Computed values

r2SCAN with spin–orbit coupling gives CoRhPt₆ in P4/mmm, #123 an orbital moments (spins along c, Co) of 0.079 μB, an orbital moments (spins along c, Rh) of 0.024 μB, an orbital moments (spins along [110], Co) of 0.067 μB and an orbital moments (spins along [110], Rh) of 0.044 μB.